First-principles data

Formula & Symmetry & Case & Theory & Remark & Result \\
\hline
α-cristobalite SiO2(101) with 4.9 single silanols per nm² & - & band of the torsion of OH bonded to Si (one mode per cell) at the reacting site after the step O-SiMe3* + Sn(NMe2)4 → O-Sn(NMe2)3* + SiMe3(NMe2) (earlier: SiMe3(NMe2) binds at O-H and loses NMe2 as HNMe2), 1.6 nm² cell & r2SCAN+rVV10 & such values missed their lab check in r2SCAN+rVV10; the product may have lower forms & harmonic wavenumber 780 cm⁻¹; harmonic freq. (deuterated, H → D) 560 cm⁻¹ \\
amorphous InGaZnO4 with 6.9 OH per nm² & - & band of the bend of OH bonded to Ga and In (the 2nd highest in wavenumber of 4 such; one mode per cell) at the reacting site before the step O-H* + O-AlCl2* → (O)2AlCl* + HCl (earlier: AlCl3 monomer binds at O-H and loses Cl as HCl), 1.2 nm² cell & rev-vdW-DF2 & such values missed their lab check in r2SCAN+rVV10; one small patch, and a learned potential made the glass; other bonds also changed, which the equation doesn't show & harmonic wavenumber 944 cm⁻¹ \\
clean (0001) surface of ruthenium & - & band of the bend of CH bonded to two C and Ru (mixed with the bend of CH bonded to two C and two Ru; the 2nd highest in wavenumber of 6 such; one mode per cell) at the reacting site before the step C5H5* → C5H4* + H* (earlier: Cp is adsorbed alone), 1.0 nm² cell & r2SCAN+rVV10 & such values missed their lab check in r2SCAN+rVV10 & harmonic wavenumber 1244 cm⁻¹; harmonic freq. (deuterated, H → D) 971 cm⁻¹ \\
Si(100)-(2×1) with the dangling bond of each dimer atom saturated by H & - & band of the bend of SiH bonded to three Si (12 modes per cell) at the reacting site before the step Si-H* + Ru(EtCp)(dmpd) → Si-Ru(EtCp)* + Hdmpd (dmpd = 2,4-dimethylpentadienyl), 1.2 nm² cell & rev-vdW-DF2 & - & harmonic band position averaged over modes with intensities as weights 596 cm⁻¹ \\
hydroxylated m-HfO2(-111) with 2.3 terminal and 2.3 bridging OH groups per nm² & - & band of the antisymmetric Hf-O stretch of O bonded to two Hf and Ru (mixed with the antisymmetric Hf-O stretch of O bonded to three Hf and Ru; Ru-C stretch of CH bonded to two C and Ru; one mode per cell) at the reacting site after the step O-H* + RuCp2 → O-Ru(C5H5)* + CpH, 1.3 nm² cell & r2SCAN+rVV10 & such values missed their lab check in r2SCAN+rVV10; the product may have lower forms; less sure, as it couples to atoms that were held & harmonic wavenumber 432 cm⁻¹; harmonic freq. (deuterated, H → D) 422 cm⁻¹ \\
β-Si3N4(0001) with 6.0 NH2/nm² and 6.0 NH/nm² & - & band of the bend of NH bonded to two Si (mixed with the antisymmetric Si-N stretch of NH bonded to two Si; the lower in wavenumber of 2 such; one mode per cell) at the reacting site after the step Ru(chd)(CO)3 → Ru(chd)(CO)2* + CO (chd = 1,3-cyclohexadiene), 1.5 nm² cell & PBEsol & such values missed their lab check in r2SCAN+rVV10; the product may have lower forms & harmonic wavenumber 1119 cm⁻¹ \\
O/Mo(110) (2×1), 0.5 ML in threefold hollow sites & - & band of the symmetric Mo-N stretch of N bonded to two C and two Mo (mixed with the torsion of CH3 bonded to N; motion of the slab's own bonds; one mode per cell) at the reacting site after the step SiMe3(NMe2) → SiMe3* + NMe2*, 1.1 nm² cell & PBEsol & such values missed their lab check in r2SCAN+rVV10; the product may have lower forms; less sure, as it couples to atoms that were held & harmonic wavenumber 354 cm⁻¹ \\
4H-SiC & P63mc & Sc on Si's site next to Si on C's site, 4H polytype, charge +3, Cs symmetry, local vibrational mode: the 2nd highest of 3, mostly of atoms other than the defect's Si, in a phonon gap & HSE06 at r2SCAN's lattice & its lab check passed, but had no case like this & harmonic wavenumber 702 cm⁻¹ \\
clean (111) surface of copper & - & band of the N-C stretch of C bonded to two C and N (mixed with the C-C stretch of CH bonded to two C; one mode per cell) at the reacting site after the step aniline → NHPh* + H* (aniline dissociates at a bond to H), 0.9 nm² cell & rev-vdW-DF2 & such values missed their lab check in r2SCAN+rVV10; the product may have lower forms & harmonic wavenumber 1207 cm⁻¹ \\
hydroxylated monoclinic ZrO2(001) (bridging OH density 7.5 nm⁻²) & - & loss peak (mostly the bend of OH bonded to two Zr) in the infrared difference spectrum (after less before, reacting groups only, field normal to the surface, 20 cm-1 line width) of the step O-H* + SiMe3(NMe2) → O-SiMe3* + HNMe2, 1.1 nm² cell & r2SCAN+rVV10 & such values missed their lab check in r2SCAN+rVV10; the product may have lower forms & harmonic wavenumber 1033 cm⁻¹ \\
wurtzite AlN & - & Sc_Al-N_i complex, charge -3, Cs symmetry, local vibrational mode: the 3rd highest of 3, mostly of atoms other than the defect's N & PBEsol at r2SCAN's lattice & - & harmonic frequency calculated in the 72-atom host supercell with one k-point 1012 cm⁻¹ \\
bare GaN(10-10) & - & gain peak (mostly the symmetric C-H stretch of CH3 bonded to N) in the infrared difference spectrum (after less before, reacting groups only, field normal to the surface, 20 cm-1 line width) of the step SiMe3(NMe2) → SiMe3* + NMe2*, 1.0 nm² cell & r2SCAN+rVV10 & the product may have lower forms & harmonic wavenumber 2924 cm⁻¹ \\